DFT results

With HSE, we obtain for a neutral Rh vacancy (site 1 of 2) in Ta2Rh3 (Fdd2) (30-atom cell) an average DOS within approximately ±0.4 eV of the Fermi level of 0.466 states/eV per atom.
Calculations on the neutral point defect Pd_Ga in GaPd₂Y₂ (#127) (30 atoms/cell) with GGA-PBEsol yield an average DOS within approximately ±0.4 eV of the Fermi level of 0.578 states/eV per atom.
With r2SCAN-L, we obtain for the neutral point defect V_Cr in IrCr₂ (#227) (24 atoms/cell) an average DOS within approximately ±0.4 eV of the Fermi level of 0.855 states/eV per atom.
With HSE, we obtain for ordered PdIn₀.₇₅Al₀.₂₅ (#123) (remark: doubtful) an average DOS within approximately ±0.4 eV of the Fermi level of 0.237 states/eV per atom.
With DFT-LDA, we obtain for WSTe (F-43m) an average DOS within approximately ±0.4 eV of the Fermi level of 0.664 states/eV per atom.
Calculations on the point defect Pt_Ag (site 1 of 3) in Ag₅IrSc₆ (#71) (sublattice concentration 1/10) with vdW-DF-C09 yield an average DOS within approximately ±0.4 eV of the Fermi level of 0.792 states/eV per atom.
Calculations on Mn substituting for Ti in HfTiIr4Zn2 (P4/mmm) (1 in 4) with GGA-PBEsol (remark: doubtful: the average over energy may be far from the value at the Fermi level itself, and can even change the other way) yield an average DOS within approximately ±0.4 eV of the Fermi level of 0.200 states/eV per atom.
Calculations on yttrium tetraboride (#127) with optB86b-vdW yield an average DOS within approximately ±0.4 eV of the Fermi level of 0.117 states/eV per atom.
Calculations on the point defect Pt_Rh in Rh₂Ir₉Fe (#123) (sublattice concentration 1/8) with r²SCAN yield an average DOS within approximately ±0.4 eV of the Fermi level of 1.002 states/eV per atom, a spin polarization near the Fermi level of 9.25 %, a total spin moment per cell of 14.63 μ_B and a maximum site-projected spin moment of 3.276 μ_B.
Calculations on the point defect Pt_Ag in InAgIrMg (#216) (sublattice concentration 1/8) with GGA-PBEsol yield an average DOS within approximately ±0.4 eV of the Fermi level of 0.378 states/eV per atom.
With optB86b-vdW, we obtain for D022 vanadium trialuminide (remark: doubtful: the average over energy may be far from the value at the Fermi level itself, and can even change the other way) an average DOS within approximately ±0.4 eV of the Fermi level of 0.290 states/eV per atom.
Calculations on a neutral Co vacancy in MoIr2Co (Cmcm) (32-atom cell) with BEEF-vdW yield an average DOS within approximately ±0.4 eV of the Fermi level of 0.847 states/eV per atom.